Calculated properties

Crystal  Space group  System  Method  ΔH_f [eV atom⁻¹]
tetragonal Ba6Cr5Ge5O24  I41/a  -  r2SCAN+U  -2.43
orthorhombic F2O4V3  Pmn21  -  r2SCAN+U  -2.71
monoclinic BeGe2N4Zn  Pm  -  r2SCANh  -0.50
tetragonal AcIr2P2  P4/nmm  -  r²SCAN  -1.02
tetragonal Cu2Fe2O5S2Sr3  I4/mmm  -  r²SCAN  -1.96
hexagonal NbSiTc  P-62m  -  r²SCAN  -0.68
orthorhombic Cu2O5Sr2  Aem2  -  r²SCAN  -1.75
triclinic Br4Cl4N3P3  P1  -  r2SCAN+D4  -0.52
orthorhombic BaCu2S4Si  I222  -  r2SCAN+rVV10  -1.06
cubic TaZn3  Pm-3m  no spin  r²SCAN  -0.11
rhombohedral Cd3K2RbSb3  R32  -  HSEsol  -0.43
tetragonal AsBeRu4V2  P4/mmm  -  r²SCAN  -0.40